Computed values

1. tin at the coincidence-lattice interface between Cu(111) and the C-terminated (-1-1-1) face of cubic 3C-SiC, one impurity atom per 0.72 nm², near-coincidence match of 13:9 surface cells, in-plane rotation 13.9°, misfit accommodated by straining SiC -1.4% and -1.4%: RPBE (remark: not checked against measurements; an idealized interface, with no sites tried inside the SiC) lowest segregation energy, referenced to a substitutional site in bulk Cu (negative values favour segregation) -0.32 eV
2. amorphous-phase InGaZnO4, Ga atom (bonded to 4 O; 2.92 Å from the defect) at an O vacancy (charge +2; the missing O was bonded to 2 In and 1 Ga; nearest metals In at 2.3 Å, Ga at 2.9 Å, In at 3.0 Å, Ga at 3.7 Å and Ga at 3.8 Å): r2SCAN (remark: not checked against measurements; a learned potential made the glass; without the cell's charged background, about 0.2 eV higher per unit of positive charge; with the core hole its sign may differ) initial-state gallium 1s core-electron binding energy minus its mean value in the film without defects 0.07 eV, Ga 1s BE shift (initial state only, same atom, defective minus pristine) 0.10 eV
3. amorphous In-Ga-Zn oxide (In:Ga:Zn = 2:3:1), Zn atom (bonded to 4 O; 3.61 Å from the defect) at an O vacancy (charge 0; the missing O was bonded to 1 In and 2 Ga; nearest metals In at 1.4 Å, Ga at 2.0 Å, Ga at 2.5 Å, Zn at 3.5 Å and Ga at 3.5 Å): r2SCAN (remark: not checked against measurements; a learned potential made the glass; with the core hole its sign may differ) initial-state zinc 1s core-electron binding energy minus its mean value in the film without defects -0.16 eV, Zn 1s BE shift (initial state only, same atom, defective minus pristine) -0.07 eV
4. an isolated pair of neutral Ge and Y atoms, lowest electronic state found: scalar-relativistic r2SCAN HOMO energy at 2.2 Å -3.70 eV